cubic barium difluoride, neutral interstitial He atom, 24-atom cell, Ba-rich growth conditions
functional: HSE06 hybrid DFT
energy of formation: 0.17 eV

Ag₂ZnAsS₄ (space group I-4), neutral Ag on the As site, 32-atom supercell, referenced to the pure elements
functional: DFT (PBEsol)
energy of formation: 0.36 eV

Ba₄Ag₃Ga (space group Pmm2), neutral Ba vacancy (next to 5 Ag and 2 Ga), 32-atom supercell, referenced to the pure elements
functional: HSE06 hybrid DFT
remark: doubtful: it includes the strain energy of another functional's geometry
energy of formation: 1.65 eV

BiGaO3 (space group Pnma), neutral Ga vacancy, 40-atom cell, from the pure elements
functional: r2SCAN meta-GGA
remark: doubtful
energy of formation: 6.28 eV

Mg₃Sc₆O (space group R-3m), neutral Sc vacancy (site 2 of 2), 40-atom supercell, referenced to the pure elements
functional: HSE06 hybrid DFT
remark: doubtful: it includes the strain energy of another functional's geometry
energy of formation: 1.00 eV

HfTi₄NbN₆ (space group Pm), neutral interstitial B atom, 24-atom supercell, referenced to the pure elements
functional: DFT (PBEsol)
energy of formation: 5.59 eV

HfTa3C2 (space group P63/mmc), neutral H interstitial, 48-atom cell, from the pure elements
functional: r2SCAN+rVV10
energy of formation: -0.88 eV

Ir₃Ni₅ (space group Cmmm), neutral Ni vacancy (site 2 of 3), 32-atom cell, Ni-rich growth conditions
functional: r2SCAN+rVV10
energy of formation: 1.72 eV

Ti₆CoSe₂ (space group P31m), neutral Ti vacancy (11-fold site), 27-atom supercell, referenced to the pure elements
functional: r2SCAN meta-GGA
energy of formation: 1.73 eV

SrCa₆Mg₂ (space group P4/mmm), neutral Ca vacancy (site 2 of 3), 36-atom supercell, referenced to the pure elements
functional: DFT (PBEsol)
energy of formation: 1.08 eV

La5Ag2Zn (space group I4/mcm), neutral La vacancy (14-fold site), 32-atom cell, from the pure elements
functional: r2SCAN+SOC
remark: doubtful: it includes the strain energy of another functional's geometry
energy of formation: 1.34 eV

Ti₅Ta₃C₄ (space group Cm), neutral C vacancy (next to 1 Ta and 5 Ti), 24-atom supercell, referenced to the pure elements
functional: MACE-MPA-0 (machine-learned potential)
energy of formation: 2.59 eV

RuCoGaSi (space group F-43m), neutral Co vacancy, 32-atom supercell, referenced to the pure elements
functional: PET-OMat-S (machine-learned potential)
energy of formation: 0.95 eV

ZrTiMoCu (space group F-43m), neutral Ti-on-Mo antisite, 32-atom cell, from the pure elements
functional: DFT (PBEsol)
energy of formation: 0.41 eV

alpha-UH₂O₄, neutral O self-interstitial, 56-atom supercell, referenced to the pure elements
functional: r2SCAN+D3(BJ)
energy of formation: 1.40 eV

NbMo₃Al₂C₂ (space group P3m1), neutral Al on the Mo site (site 3 of 3), 32-atom supercell, referenced to the pure elements
functional: r2SCAN meta-GGA
energy of formation: 0.95 eV

WMo (space group R3), neutral W on the Mo site (14-fold site), 32-atom cell, Mo-rich growth conditions
functional: HSE06 hybrid DFT
remark: doubtful: it includes the strain energy of another functional's geometry
energy of formation: -0.24 eV

Pd₉Cu₂Zn (space group P4/mmm), neutral Pd vacancy (site 1 of 4), 48-atom supercell, referenced to the pure elements
functional: DFT (PBEsol)
energy of formation: 1.27 eV

AgIn₃Sb₂Te₂ (space group P-4m2), neutral In on the Te site, 32-atom supercell, referenced to the pure elements
functional: DFT (PBEsol)
energy of formation: 1.68 eV

YSc₂ZrSb₂ (space group I4mm), neutral Zr vacancy, 30-atom supercell, referenced to the pure elements
functional: HSE06 hybrid DFT
remark: doubtful: it includes the strain energy of another functional's geometry
energy of formation: 1.76 eV

In2AlAs3 (space group P-3m1), neutral O interstitial, 24-atom cell, from the pure elements
functional: DFT (PBEsol)
energy of formation: -2.05 eV

Ba₃Zn₂Sn₂ (space group C2/m), neutral Sn self-interstitial, 28-atom supercell, referenced to the pure elements
functional: r2SCAN meta-GGA
energy of formation: -0.26 eV

Si₅Ge₂Sn₃ (space group Imm2), neutral Ge vacancy (next to 4 Sn), 30-atom supercell, referenced to the pure elements
functional: r2SCAN meta-GGA
energy of formation: 1.47 eV

Sn2Si4C3Ge3 (space group P1), neutral C vacancy (next to 3 Si and 1 Sn), 24-atom cell, from the pure elements
functional: r2SCAN meta-GGA
energy of formation: 0.38 eV